Ca2NBr (R-3m) by r2SCAN => cell volume per atom 20.3 Å^3/atom
Ti2VO4 (C222_1, No. 20), double counting: following, bands: r2scan, kelvin: 600 by r²SCAN+DMFT at 600 K => spectral weight on magnetic ions normalised to the total at the poorer edge of the DMFT energy gap, assigned 0 if there is no gap or a broad band sets it 0.00 %